Calculated properties

Calculations on the aqueous equilibrium [Sn(OH)4(H2O)2] + C3H4O4 ⇌ [Sn(C3H2O4)(OH)2(H2O)2] + 2 H2O (ligand, in any protonation state: malonate) with r²SCAN-D4/SMD//B3LYP-D4 with 12 explicit outer waters (remark: not checked against measurements, and ωB97M-V/SMD's mean absolute error on binding constants is 1.8 log units) yield a base-10 logarithm of the equilibrium constant at 25 °C of 5.6.

Calculations on the aqueous equilibrium [WOF4(OH)]⁻ + HF ⇌ [WOF5]⁻ + H2O with r²SCAN-D4/SMD//B3LYP-D4 with 12 explicit outer waters (remark: not checked against measurements, and ωB97M-V/SMD's mean absolute error on binding constants is 1.8 log units) yield a base-10 logarithm of the equilibrium constant at 25 °C of -0.5.

With PBE0-D3(BJ)/SMD//B3LYP-D4 with 12 explicit outer waters, we obtain for the aqueous ligand substitution [VOF2(OH)(H2O)2] + HF → [VOF3(H2O)2] + H2O (remark: not checked against measurements, and ωB97M-V/SMD's mean absolute error on binding constants is 1.8 log units; a species may have a lower form) a base-10 logarithm of the equilibrium constant at 25 °C of 2.0.

With ωB97M-V/SMD//B3LYP-D4 with 12 explicit outer waters plus a DLPNO-CCSD(T) correction found without them, we obtain for the formation of [Zr(C3H6NO2)(OH)3(H2O)] from [Zr(OH)4(H2O)2] and C3H7NO2 in aqueous solution with release of 2 H2O (ligand, in any protonation state: L-alaninate) (remark: not checked against measurements, and ωB97M-V/SMD's mean absolute error on binding constants is 1.8 log units) a base-10 logarithm of the equilibrium constant at 25 °C of 2.8.

With ωB97M-V/C-PCM//B3LYP-D4 with no outer waters, we obtain for the aqueous equilibrium [WO3(OH)]⁻ + C2H5NO2 ⇌ [WO2(C2H4NO2)(OH)2]⁻ (ligand, in any protonation state: glycinate) (remark: not checked against measurements, and ωB97M-V/SMD's mean absolute error on binding constants is 8.1 log units) a base-10 logarithm of the equilibrium constant at 25 °C of 8.2.

With PBE0-D3(BJ)/SMD//B3LYP-D4 with no outer waters, we obtain for the aqueous equilibrium [Ti(OH)4(H2O)2] + C6H8O7 ⇌ [Ti(C6H5O7)(OH)(H2O)2] + 3 H2O (ligand, in any protonation state: citrate) (remark: not checked against measurements, and ωB97M-V/SMD's mean absolute error on binding constants is 8.1 log units) a base-10 logarithm of the equilibrium constant at 25 °C of 14.2.

Calculations on the aqueous-phase conversion of [SiO(OH)3]⁻ to [Si(C7H4O3)(OH)3]⁻ by C7H6O3 with release of H2O (ligand, in any protonation state: salicylate) with ωB97M-V/SMD//B3LYP-D4 with no outer waters (remark: not checked against measurements, and ωB97M-V/SMD's mean absolute error on binding constants is 8.1 log units) yield a base-10 logarithm of the equilibrium constant at 25 °C of 5.1 and a standard molar Gibbs energy of reaction at 25 °C of -29.1 kJ/mol.

With ωB97M-V/SMD//B3LYP-D4 with 12 explicit outer waters, we obtain for the solution-phase reaction H2O2 + [Sn(HO2)(OH)5]²⁻ → H2O + [Sn(HO2)2(OH)4]²⁻ (solvent: water) (ligand, in any protonation state: peroxide) (remark: not checked against measurements, and ωB97M-V/SMD's mean absolute error on binding constants is 1.8 log units) a base-10 logarithm of the equilibrium constant at 25 °C of 0.1 and a standard molar Gibbs energy of reaction at 25 °C of -0.4 kJ/mol.

Calculations on the aqueous-phase conversion of [SbF4(OH)2]⁻ to [SbF5(OH)]⁻ by HF with release of H2O with DLPNO-CCSD(T)/CBS//B3LYP-D4 plus ωB97M-V/SMD solvation with no outer waters (remark: not checked against measurements, and ωB97M-V/SMD's mean absolute error on binding constants is 8.1 log units) yield a base-10 logarithm of the equilibrium constant at 25 °C of 4.5.

Calculations on the aqueous equilibrium [WF5(OH)] + HF ⇌ [WF6(H2O)] with LC-ωPBE-D3(BJ)/SMD//B3LYP-D4 with no outer waters (remark: not checked against measurements, and ωB97M-V/SMD's mean absolute error on binding constants is 8.1 log units) yield a base-10 logarithm of the equilibrium constant at 25 °C of -5.6.

Calculations on the solution-phase reaction C6H6O2 + [SiO2(OH)2]²⁻ → H2O + [SiO(C6H4O2)(OH)2]²⁻ (solvent: water) (ligand, in any protonation state: catecholate) with ωB97M-V/SMD//B3LYP-D4 with 12 explicit outer waters (remark: not checked against measurements, and ωB97M-V/SMD's mean absolute error on binding constants is 1.8 log units) yield a base-10 logarithm of the equilibrium constant at 25 °C of 0.9 and a standard molar Gibbs energy of reaction at 25 °C of -5.3 kJ/mol.

Calculations on the reaction [MoO4]²⁻ + C6H5NO2 ⇌ [MoO3(C6H4NO2)(OH)]²⁻ in aqueous solution (ligand, in any protonation state: picolinate) with DLPNO-CCSD(T)/CBS//B3LYP-D4 plus ωB97M-V/SMD solvation with no outer waters (remark: not checked against measurements, and ωB97M-V/SMD's mean absolute error on binding constants is 8.1 log units) yield a base-10 logarithm of the equilibrium constant at 25 °C of 0.5.

With ωB97M-V/SMD//B3LYP-D4 with no outer waters, we obtain for the aqueous equilibrium [TaO(OH)3(H2O)2] + H4SiO4 ⇌ [Ta(H3SiO4)(OH)4(H2O)] + H2O (ligand, in any protonation state: silicate) (remark: not checked against measurements, and ωB97M-V/SMD's mean absolute error on binding constants is 8.1 log units) a base-10 logarithm of the equilibrium constant at 25 °C of 5.0 and a standard molar Gibbs energy of reaction at 25 °C of -28.5 kJ/mol.

With ωB97M-V/C-PCM//B3LYP-D4 with no outer waters, we obtain for the aqueous ligand substitution [Zr(OH)4(H2O)2] + C3H4O4 → [Zr(C3H2O4)(OH)2(H2O)3] + H2O (ligand, in any protonation state: malonate) (remark: not checked against measurements, and ωB97M-V/SMD's mean absolute error on binding constants is 8.1 log units) a base-10 logarithm of the equilibrium constant at 25 °C of 7.3.

Calculations on the aqueous equilibrium [GeF4(OH)2]²⁻ + HF ⇌ [GeF5(OH)]²⁻ + H2O with ωB97M-V/SMD//B3LYP-D4 with 12 explicit outer waters plus a DLPNO-CCSD(T) correction found without them (remark: not checked against measurements, and ωB97M-V/SMD's mean absolute error on binding constants is 1.8 log units) yield a base-10 logarithm of the equilibrium constant at 25 °C of 5.6.

With r²SCAN-D4/SMD//B3LYP-D4 with no outer waters, we obtain for the aqueous equilibrium [Ta(O2)(OH)4(H2O)]⁻ + H2O2 ⇌ [Ta(O2)2(OH)2(H2O)]⁻ + 2 H2O (ligand, in any protonation state: peroxide) (remark: not checked against measurements, and ωB97M-V/SMD's mean absolute error on binding constants is 8.1 log units) a base-10 logarithm of the equilibrium constant at 25 °C of 7.1.

With r²SCAN-D4/SMD//B3LYP-D4 with 12 explicit outer waters, we obtain for the aqueous-phase conversion of [TeOF(OH)4]⁻ to [TeOF2(OH)3]⁻ by HF with release of H2O (remark: not checked against measurements, and ωB97M-V/SMD's mean absolute error on binding constants is 1.8 log units) a base-10 logarithm of the equilibrium constant at 25 °C of -2.0.

Calculations on the aqueous equilibrium [Si(H3SiO4)(OH)3] + H4SiO4 ⇌ [Si(H3SiO4)2(OH)2] + H2O (ligand, in any protonation state: silicate) with r²SCAN-D4/SMD//B3LYP-D4 with 12 explicit outer waters (remark: not checked against measurements, and ωB97M-V/SMD's mean absolute error on binding constants is 1.8 log units; a structure keeps a stray imaginary mode) yield a base-10 logarithm of the equilibrium constant at 25 °C of 0.3.

Calculations on the aqueous-phase conversion of [TeO(OH)5]⁻ to [TeO(C2H3O2)(OH)4]⁻ by C2H4O2 with release of H2O (ligand, in any protonation state: acetate) with r²SCAN-D4/SMD//B3LYP-D4 with 12 explicit outer waters (remark: not checked against measurements, and ωB97M-V/SMD's mean absolute error on binding constants is 1.8 log units) yield a base-10 logarithm of the equilibrium constant at 25 °C of -0.9.

Calculations on the aqueous equilibrium [TaO(OH)3(H2O)2] + H2O2 ⇌ [Ta(O2)(OH)3(H2O)2] + H2O (ligand, in any protonation state: peroxide) with ωB97M-V/SMD//B3LYP-D4 with 12 explicit outer waters plus a DLPNO-CCSD(T) correction found without them (remark: not checked against measurements, and ωB97M-V/SMD's mean absolute error on binding constants is 1.8 log units) yield a base-10 logarithm of the equilibrium constant at 25 °C of 2.6.

Calculations on the aqueous equilibrium [TiO(OH)4]²⁻ + C2H4O2 ⇌ [TiO(C2H3O2)(OH)3(H2O)]²⁻ (ligand, in any protonation state: acetate) with PBE0-D3(BJ)/SMD//B3LYP-D4 with 12 explicit outer waters (remark: not checked against measurements, and ωB97M-V/SMD's mean absolute error on binding constants is 1.8 log units) yield a base-10 logarithm of the equilibrium constant at 25 °C of 4.5.

Calculations on the formation of [Ti(C6H8N3O2)(OH)3] from [Ti(OH)4(H2O)2] and C6H9N3O2 in aqueous solution with release of 3 H2O (ligand, in any protonation state: L-histidinate) with r²SCAN-D4/SMD//B3LYP-D4 with no outer waters (remark: not checked against measurements, and ωB97M-V/SMD's mean absolute error on binding constants is 8.1 log units) yield a base-10 logarithm of the equilibrium constant at 25 °C of 11.2.

With ωB97M-V/C-PCM//B3LYP-D4 with no outer waters, we obtain for the aqueous equilibrium [MoO2(O2)(H2O)2] + H2O2 ⇌ [MoO(O2)2(H2O)2] + H2O (ligand, in any protonation state: peroxide) (remark: not checked against measurements, and ωB97M-V/SMD's mean absolute error on binding constants is 8.1 log units) a base-10 logarithm of the equilibrium constant at 25 °C of 7.8.

With DLPNO-CCSD(T)/CBS//B3LYP-D4 plus ωB97M-V/SMD solvation with no outer waters, we obtain for the reaction [Ge(OH)4] + H3PO4 ⇌ [Ge(H2PO4)(OH)3(H2O)] in aqueous solution (ligand, in any protonation state: phosphate) (remark: not checked against measurements, and ωB97M-V/SMD's mean absolute error on binding constants is 8.1 log units) a base-10 logarithm of the equilibrium constant at 25 °C of -3.2.